Simulation summary

O vacancy with 2 added F atoms near the amorphous La<sub>2</sub>O<sub>3</sub>/amorphous HfO<sub>2</sub> interface, within non-crystalline HfO<sub>2</sub>, 0.5 Å from interface no. 1; TASK (remark: one site in one model; one charge is only metastable; the glass itself may hold the carrier; includes a wider rearrangement of the stack; involves a charge at which the stack's own anions bond to each other; its depth differs with its charge; the same calculation in HSE06 missed its lab check); thermodynamic transition level ε(+4/+3) relative to the valence band maximum of amorphous La<sub>2</sub>O<sub>3</sub> -0.33 eV
an O vacancy near the interface of amorphous La2O3 on amorphous SiO2, 4.9 Å into the amorphous La2O3 from interface 1, at a site bonded to 4 La; r2SCAN meta-GGA (remark: one site in one model; the glass itself may hold the carrier; includes a wider rearrangement of the stack; the carrier is trapped on other atoms nearby; not converged with the cell's size; the same calculation in HSE06 missed its lab check); thermodynamic transition level ε(0/-1) relative to the valence band maximum of amorphous La<sub>2</sub>O<sub>3</sub> 3.52 eV